Calculated properties

rhombohedral ordered Mg₀.₅Cd₀.₅SnO₃ (R3, no. 146) was studied in PBE+D3(BJ), where its effective mass of electrons equals 0.21 m_e.

Within MACE-MPA-0 (machine-learned potential), trigonal bismuth scandium oxide (P3m1, no. 156) is found to have a formation enthalpy of -2.37 eV atom⁻¹.

Within GGA-PBEsol, tetragonal VW (I4₁/amd, no. 141) ((001) in-plane biaxial strain of -3%) is found to have a cell parameter a of 5.951 Å, a c-axis length of 6.310 Å, a crystal density of 13.96 g/cm^3, a mean nearest-neighbour (NN) spacing of 2.630 Å, a smallest first-neighbour distance of tungsten of 2.630 Å and a distance from tungsten to the furthest atom in its first coordination sphere of 2.630 Å.

Within r²SCAN, monoclinic ordered Ga₀.₂₅Al₀.₇₅As (Cm, no. 8) (strained +1.5% in shear between [001] and [010]) is found to have an effective mass of electrons of 0.17 m_e.

σ-Ni2P2O7 (P21/c) was studied in GGA-PBEsol (remark: not the ground state), where its maximum atom-resolved spin moment equals 1.619 Bohr magnetons.

Within GGA-PBE, β-germanium(IV) nitride (ε_[0001] = +1%, uniaxial) is found to have an effective mass of electrons of 0.23 m_e.

Within GGA-PBE, orthorhombic Mn₃OsSi₃ (Pnma, no. 62) is found to have a cell parameter a of 10.67 Å, a cell parameter along the b axis of 3.622 Å and a c-axis length of 9.839 Å.

hexagonal GaBNAs (P6̄m2, no. 187) (ε_[112̄0] = +1%, uniaxial) was studied in PBE+D3(BJ), where its computed direct gap E_g,dir equals 0.775 eV.

monoclinic HfPtS₄ (P2/m, no. 10) was studied in PBE+D3(BJ), where its bulk modulus B_0 equals 42 GPa.

SnZrO3 (Pm-3m) was studied in MACE-MPA-0 (machine-learned potential), where its average volume per atom equals 14.7 Å³ per atom.

Within Stillinger-Weber (force field), monoclinic ordered HgS₀.₅Se₀.₅ (Cm, no. 8) is found to have a Debye temperature from elastic constants of 182.7 K.

hexagonal Ti₃W₂Si₃ (P6₃/mcm, no. 193) was studied in optB88-vdW, where its computed energy gap equals 0.00 eV.

Within GGA-PBE, trigonal AlSc₂N₃ (P3̄m1, no. 164) is found to have a crystal density of 4.194 g/cm^3, a mean nearest-neighbour (NN) spacing of 2.173 Å, a cell parameter a of 3.103 Å, a c-axis length of 7.545 Å and a ⟨d_NN⟩ (Al site, 6-fold coordination) of 2.121 Å.

rhombohedral LaYSc₂O₆ (R3, no. 146) was studied in GGA-PBEsol, where its computed energy gap equals 4.10 eV.

Within DFT-LDA, trigonal W₂MoCrN₄ (P3̄m1, no. 164) (ε_[112̄0] = +1.5%, uniaxial) (remark: doubtful) is found to have a computed energy gap of 0.00 eV.

Within r²SCAN, orthorhombic Pd₄V₂Si₃ (Amm2, no. 38) is found to have an electronic DOS in a window of about ±0.2 eV centered on the Fermi energy of 0.416 states/eV per atom.